transition-state theory on rev-vdW-DF2//r²SCAN+rVV10 run on H-terminated Si(110) except at the reaction site, reaction Cl* + H* → HCl(g) (recombinative desorption) at two top atoms that surface each other across a trough (Si-Cl and Ge-H), lateral cell area of 1.25 nm² (remark: r2SCAN+rVV10 missed its lab check on barriers; the products lie above the transition state) finished: log10(k/s⁻¹) at 400 °C = -4.0, log10(k/s⁻¹) at 600 °C = 0.2, log10(k/s⁻¹) at 800 °C = 2.8, log10(k/s⁻¹) at 1000 °C = 4.6